PBEsol+DMFT gives the trigonal Rb2LiCrI6(10-10) surface [P-3m1] (6.8 Å film) a largest lasting moment of a d shell in the paramagnet of 3.378 μB and a largest instantaneous moment of a d shell of 3.556 μB.